crystal & symmetry & case & method & remark & electron band mass [m_e] \\
\hline
rhombohedral perovskite lanthanum aluminate & - & [11̄00]–[112̄0] shear strain: +3.6% & LAK & - & 0.66 \\
TlGaF6 & R-3 & - & vdW-DF-cx & - & 0.56 \\
TiZn₂Ag₄GeSe₈ & #5 & - & DFT-r2SCAN & - & 0.22 \\
NaCu3ZrSe2S2 & Cmm2 & - & DFT-r2SCAN & - & 0.34 \\
K2NiF4-type Ca2GeO4 & I4/mmm & +1.5% biaxial strain in the (001) plane, other dimensions held & DFT (LDA) & - & 0.45 \\
C₁₂H₁₆NiO₂S₈ & #2 & - & HISS & - & 2.09 \\
CdLi2SiTe4 & I-42m & - & AM05 & doubtful & 0.16 \\
Mo₃WS₇Te & #6 & - & GFN1-xTB (tight binding) & doubtful: it relaxed to a cell whose proportions differ from the given one's by over 8% & 0.89 \\
Al₄PAsSb₂ & #8 & +3% strain applied along the [001] axis & DFT-r2SCAN & - & 0.33 \\
SnZnAsP & #24 & +3.6% strain applied along the [100] axis & OFR2 & - & 0.03 \\
zinc silicate phase II & - & - & TPSS & - & 0.33 \\
C₆Br₆ & #14 & -1.5% biaxial strain parallel to (100) & HSE06+D3 & - & 0.61 \\
Pt₂HfS₆ & #162 & - & r2SCAN+D3(BJ) & - & 1.01 \\
C5H10N2S2 & C2/c & - & rVV10 & - & 2.79 \\
Tl₂LaAcTe₃Se & #12 & +0.5% biaxial strain parallel to (001) & DFT-PBEsol & - & 0.67 \\
Zn₃Cd₂Mg₃O₈ & #8 & under an applied pressure of 6 GPa & DFT-PBEsol & - & 0.21 \\
C₁₀H₈N₂S₂ & #14 & - & rVV10 & - & 1.62 \\
PbSrAsSbO6 & F-43m & - & DFT (LDA) & - & 0.26 \\
PbK₂Br₄ & #12 & - & DFT-PBEsol & - & 0.58 \\
Cd₂Pb₂SSe₃ & #8 & - & DFT (LDA) & doubtful & 0.19 \\
OsO₂F₄ & #169 & - & rVV10 & - & 3.47 \\
KSnAs & P63mc & -1% biaxial strain in the (10-10) plane & SCAN & - & 0.10 \\
Sn₂SrRb₂S₄ & #12 & - & SG4 & - & 0.42 \\
SbNO & #24 & - & r2SCAN+D3(BJ) & - & 0.46 \\